First-principles data

At the LAK on r2SCAN geometries level, an In atom (bonded to 6 O; 2.92 Å from the defect) at an O vacancy holding two H (charge 0; as two H on metals; the missing O was bonded to 4 In; nearest metals In at 2.0 Å, In at 2.2 Å, In at 2.3 Å, In at 2.4 Å and In at 3.3 Å) in In₂O₃ with an amorphous structure (remark: such values missed their lab check, which had only other elements; a learned potential made the glass) shows a ¹¹⁵In NMR quadrupolar coupling parameter C_Q of 198 MHz.
At the r2SCAN level, an In atom (bonded to 5 O; 2.76 Å from the defect) at interstitial H (charge -1; as a hydroxyl; nearest metals In at 2.8 Å, In at 2.8 Å, In at 3.0 Å, In at 3.0 Å and In at 3.2 Å) in amorphous In-Ga oxide (In:Ga = 2:1) (remark: such values missed their lab check, which had only other elements; a learned potential made the glass; metals trap two of the electrons, and in HSE06 such forms are almost never as stable as charge +1; includes a lasting rearrangement of the glass) shows a ¹¹⁵In NMR quadrupolar coupling parameter C_Q of -216 MHz and a quadrupolar asymmetry of 0.87.
According to LAK on r2SCAN geometries, an In atom (with a share of the trapped electrons; neighbours O at 2.16, 2.26, 2.26 and 2.37 Å; H at 2.21 Å; nearest metal In at 2.77 Å; 1.86 Å from the defect) at an O vacancy holding one H (charge -1; as H on metal; the missing O was bonded to 4 In; nearest metals In at 1.9 Å, In at 2.0 Å, In at 2.3 Å, In at 2.9 Å and Zn at 3.7 Å) in a-InZnO (In:Zn = 5:1) (remark: such values missed their lab check, which had only other elements; a learned potential made the glass; it may ionize in a larger cell; metals trap two of the electrons, and in HSE06 such forms are almost never as stable as charge +1) has a ¹¹⁵In NMR quadrupolar coupling parameter C_Q of -307 MHz and a quadrupolar asymmetry of 0.29.
At the HSE06 on r2SCAN geometries level, an In atom (bonded to 5 O and 1 H; to 6 O without the defect; 2.16 Å from the defect) at an O vacancy holding one H (charge +1; as H on metal; the missing O was bonded to 1 In and 2 Ga; nearest metals Ga at 1.9 Å, Ga at 2.1 Å, In at 2.2 Å, Ga at 3.6 Å and Ga at 3.6 Å) in amorphous In-Ga oxide (In:Ga = 1:5) (remark: such values missed their lab check, which had only other elements; a learned potential made the glass; the sign means little, as η is near 1) shows a ¹¹⁵In NMR quadrupolar coupling parameter C_Q of -145 MHz.
At the HSE06 on r2SCAN geometries level, an In atom (bonded to 5 O; to 6 O without the defect; 1.96 Å from the defect) at an O vacancy with one H 2.9 Å away (charge -1; as H on metal; the missing O was bonded to 3 In; the metals nearest to the vacant site are In at 1.9 Å, In at 1.9 Å, In at 2.0 Å, Zn at 2.9 Å and Ga at 3.5 Å) in a-InGaZnO₄ cooled at a rate of 3 × 10¹² K/s (remark: such values missed their lab check, which had only other elements; a learned potential made the glass; metals trap two of the electrons, and in HSE06 such forms are almost never as stable as charge +1; includes a lasting rearrangement of the glass) shows a ¹¹⁵In NMR quadrupolar coupling parameter C_Q of -154 MHz.
According to LAK on r2SCAN geometries, an In atom (bonded to 6 O at 2.12 to 2.31 Å) in In-Ga-Zn oxide (amorphous, 5:1:3 metal atomic ratio) (melt-quench model no. 6, without defects) (remark: such values missed their lab check, which had only other elements; a learned potential made the glass; the sign means little, as η is near 1) has a ¹¹⁵In NMR quadrupolar coupling parameter C_Q of 180 MHz.
According to HSE06 on r2SCAN geometries, an In atom (bonded to 6 O; 2.57 Å from the defect) at interstitial H (charge +1; as a hydroxyl; nearest metals Zn at 2.2 Å, Zn at 2.5 Å, In at 2.6 Å, In at 2.6 Å and In at 2.8 Å) in a-InZnO (In:Zn = 1:2) (remark: such values missed their lab check, which had only other elements; a learned potential made the glass) has a ¹¹⁵In NMR quadrupolar coupling parameter C_Q of -107 MHz.
At the r2SCAN level, an In atom (bonded to 5 O; 3.03 Å from the defect) at an O vacancy with one H 2.5 Å away (charge -1; as H on metal; the missing O was bonded to 3 In and 1 Ga; the metals nearest to the vacant site are Ga at 1.6 Å, In at 2.1 Å, In at 2.2 Å, In at 2.4 Å and In at 3.6 Å) in In-Ga-Zn oxide (amorphous, 10:1:1 metal atomic ratio) (remark: such values missed their lab check, which had only other elements; a learned potential made the glass; the structure isn't a minimum in HSE06; metals trap two of the electrons, and in HSE06 such forms are almost never as stable as charge +1) shows a ¹¹⁵In NMR quadrupolar coupling parameter C_Q of -203 MHz and a quadrupolar asymmetry of 0.83.
At the LAK on r2SCAN geometries level, an In atom (bonded to 4 O; 3.90 Å from the defect) at an O vacancy holding two H (charge 0; as two H on metals; the missing O was bonded to 3 In; nearest metals In at 1.9 Å, In at 2.3 Å, In at 2.4 Å, Zn at 3.2 Å and Zn at 3.3 Å) in a-InZnO (In:Zn = 1:1) (remark: such values missed their lab check, which had only other elements; a learned potential made the glass; includes a lasting rearrangement of the glass) shows a ¹¹⁵In NMR quadrupolar coupling parameter C_Q of -304 MHz.
According to LAK on r2SCAN geometries, an In atom (bonded to 4 O; 3.57 Å from the defect) at an O vacancy with one H 2.5 Å away (charge -1; as H on metal; the missing O was bonded to 3 In; the metals nearest to the vacant site are In at 1.6 Å, In at 1.9 Å, In at 2.2 Å, Ga at 3.2 Å and In at 3.5 Å) in a-InGaO (In:Ga = 1:1) (remark: such values missed their lab check, which had only other elements; a learned potential made the glass; metals trap two of the electrons, and in HSE06 such forms are almost never as stable as charge +1; the sign means little, as η is near 1) has a ¹¹⁵In NMR quadrupolar coupling parameter C_Q of 282 MHz.
According to LAK on r2SCAN geometries, an In atom (bonded to 5 O; 3.94 Å from the defect) at an O vacancy (charge +2; the missing O was bonded to 2 In, 1 Ga and 1 Zn; nearest metals In at 2.3 Å, Zn at 2.3 Å, In at 2.9 Å, Ga at 2.9 Å and Ga at 3.4 Å) in In-Ga-Zn oxide (amorphous, 2:3:1 metal atomic ratio) (remark: such values missed their lab check, which had only other elements; a learned potential made the glass) has a ¹¹⁵In NMR quadrupolar coupling parameter C_Q of -217 MHz.
At the r2SCAN with semicore states level, an In atom (bonded to 6 O at 2.07 to 2.42 Å) in a-InZnO (In:Zn = 2:1) (melt-quench model no. 8, without defects) (remark: such values missed their lab check, which had only other elements; a learned potential made the glass) shows a ¹¹⁵In NMR quadrupolar coupling parameter C_Q of 178 MHz.